DFT results

P-3m1 Ta2C(0001) with a Cmcm ZrSi2(010) overlayer by r2SCAN+rVV10 -> work of separation (WoS) 5.23 J m-2, closest atomic contact across the interface 2.61 Å, work function difference (ZrSi2 minus Ta2C) -0.0328 eV
Pm-3n W(111) with a Fm-3m Co2FeAl(111) overlayer by r2SCAN+rVV10 -> work of separation (WoS) 6.34 J m-2, closest atomic contact across the interface 2.42 Å, work function difference (Co2FeAl minus W) -0.229 eV
P4/ncc Sr3SiO5(101) with a Fm-3m NaH(100) overlayer by r2SCAN+rVV10 -> work of separation (WoS) 0.692 J m-2, closest atomic contact across the interface 2.25 Å, dipole potential step across the interface -0.609 eV
I-43m Ca4Al6O13(100) with a Pnma TiB(001) overlayer by r2SCAN+rVV10 (remark: this method failed a lab check: work of separation) -> work of separation (WoS) 1.91 J m-2
Fm-3m RbCl(100) with a P4/nmm HfSiS(001) overlayer by r2SCAN+rVV10 (remark: this method failed a lab check: work of separation) -> work of separation (WoS) 0.220 J m-2
F-43m TiPtGe(110) on Fd-3m Ge(110) by r2SCAN+rVV10 -> work of separation (WoS) 3.10 J m-2, closest atomic contact across the interface 2.50 Å, dipole potential step across the interface 0.202 eV
P-3m1 BaMg2P2(0001) with an I4/mcm TlInTe2(100) overlayer by r2SCAN+rVV10 -> work of separation (WoS) 0.373 J m-2, closest atomic contact across the interface 2.89 Å, dipole potential step across the interface 0.384 eV
I4/mmm NbGa3(112) with a Pm-3m Fe4N(100) overlayer, coincidence cell 2 by r2SCAN+rVV10 -> work of separation (WoS) 4.08 J m-2, closest atomic contact across the interface 2.50 Å, work function difference (Fe4N minus NbGa3) 0.254 eV
R-3m Sb2Te3(0001) on Pmn21 Cu2CdGeS4(010) by r2SCAN+rVV10 -> work of separation (WoS) 0.281 J m-2, closest atomic contact across the interface 3.48 Å, dipole potential step across the interface -0.0426 eV
Pnma SrTa2O6(001) with a F-43m ZnTe(110) overlayer by r2SCAN+rVV10 -> work of separation (WoS) 0.460 J m-2, closest atomic contact across the interface 2.06 Å, dipole potential step across the interface 0.751 eV
Fm-3m NdSb(100) on Fm-3m LaBi(100) by r2SCAN+rVV10 -> work of separation (WoS) 1.37 J m-2, closest atomic contact across the interface 3.23 Å, work function difference (NdSb minus LaBi) 0.194 eV
Pmmn Cu3Al(001) with an Im-3m Li(111) overlayer by r2SCAN+rVV10 -> work of separation (WoS) 2.00 J m-2, closest atomic contact across the interface 2.35 Å, work function difference (Li minus Cu3Al) -1.96 eV
Fm-3m PbSe(110) with a P21/c As2Se3(010) overlayer by r2SCAN+rVV10 -> work of separation (WoS) 0.383 J m-2, closest atomic contact across the interface 3.41 Å, dipole potential step across the interface -0.178 eV
I-42d CuGaS2(110) with a F-43m HoNiSb(110) overlayer by r2SCAN+rVV10 -> work of separation (WoS) 1.43 J m-2, closest atomic contact across the interface 2.26 Å, dipole potential step across the interface -1.31 eV
P42/nmc Zn3P2(100) with a P31c Si3N4(10-10) overlayer by r2SCAN+rVV10 -> work of separation (WoS) 1.54 J m-2, closest atomic contact across the interface 1.92 Å, dipole potential step across the interface 0.166 eV
Pn-3m Ag2O(100) on Fm-3m CaO(100) by r2SCAN+rVV10 -> work of separation (WoS) 1.15 J m-2, closest atomic contact across the interface 2.23 Å, dipole potential step across the interface 0.774 eV
P63/mmc MoS2(0001) with a Fm-3m ScAs(100) overlayer by r2SCAN+rVV10 (remark: this method failed a lab check: work of separation) -> work of separation (WoS) 0.385 J m-2
Fm-3m Cu(111) with a P63/mmc C(0001) overlayer, coincidence cell 2 by r2SCAN+rVV10 -> work of separation (WoS) 0.459 J m-2, closest atomic contact across the interface 3.18 Å, work function difference (C minus Cu) -0.384 eV
P4/mmm FePd(101) on P42/n Ag4SiO4(110) by r2SCAN+rVV10 (remark: this method failed a lab check: work of separation) -> work of separation (WoS) 2.22 J m-2
Fm-3m ZrO2(110) with a Pm-3m YbIn(110) overlayer by r2SCAN+rVV10 (remark: this method failed a lab check: work of separation) -> work of separation (WoS) 2.50 J m-2
Fd-3m LuIr2(111) with a P63/mmc Ti2AlN(0001) overlayer by r2SCAN+rVV10 -> work of separation (WoS) 5.75 J m-2, closest atomic contact across the interface 2.61 Å, work function difference (Ti2AlN minus LuIr2) -0.599 eV
P63/mmc Dy(0001) with a P6422 TaSi2(0001) overlayer by r2SCAN+rVV10 -> work of separation (WoS) 3.49 J m-2, closest atomic contact across the interface 2.66 Å, work function difference (TaSi2 minus Dy) 0.972 eV
P4/nmm LaCuOS(102) with a Pnma Sb2S3(100) overlayer by r2SCAN+rVV10 -> work of separation (WoS) 0.595 J m-2, closest atomic contact across the interface 2.53 Å, dipole potential step across the interface 0.157 eV
Fddd TiSi2(001) with a P6/mmm YGa2(11-20) overlayer by r2SCAN+rVV10 -> work of separation (WoS) 2.63 J m-2, closest atomic contact across the interface 2.48 Å, work function difference (YGa2 minus TiSi2) 0.572 eV
P63/mmc Ti3AlC2(0001) on Fm-3m Co2MnAl(111) by r2SCAN+rVV10 -> work of separation (WoS) 4.64 J m-2, closest atomic contact across the interface 2.31 Å, work function difference (Ti3AlC2 minus Co2MnAl) 0.128 eV
P21/c Pd7Se2(001) with a Pnnm PtGe2(010) overlayer by r2SCAN+rVV10 -> work of separation (WoS) 2.58 J m-2, closest atomic contact across the interface 2.37 Å, work function difference (PtGe2 minus Pd7Se2) -0.237 eV
Fm-3m PbSe(100) with an I4/mmm CaO2(001) overlayer by r2SCAN+rVV10 -> work of separation (WoS) 0.415 J m-2, closest atomic contact across the interface 2.76 Å, dipole potential step across the interface -0.260 eV
P-3m1 MgAl2C2(0001) with a P-3m1 Ba3MgNb2O9(0001) overlayer by r2SCAN+rVV10 -> work of separation (WoS) 1.08 J m-2, closest atomic contact across the interface 2.02 Å, dipole potential step across the interface -2.87 eV
P31c Si3N4(10-10) with a Cmcm CaAg(001) overlayer by r2SCAN+rVV10 (remark: this method failed a lab check: work of separation) -> work of separation (WoS) 2.72 J m-2
F-43m InP(110) with a P4/nmm NdOBr(001) overlayer by r2SCAN+rVV10 -> work of separation (WoS) 0.297 J m-2, closest atomic contact across the interface 3.03 Å, dipole potential step across the interface -0.282 eV
P4mm BaTiO3(100) with a P21/c SrNb2O6(011) overlayer by r2SCAN+rVV10 -> work of separation (WoS) 1.39 J m-2, closest atomic contact across the interface 1.89 Å, dipole potential step across the interface -1.58 eV
Fd-3m Ge(111) with a P-3m1 Rb2PtC2(11-20) overlayer by r2SCAN+rVV10 -> work of separation (WoS) 1.00 J m-2, closest atomic contact across the interface 2.49 Å, dipole potential step across the interface -2.51 eV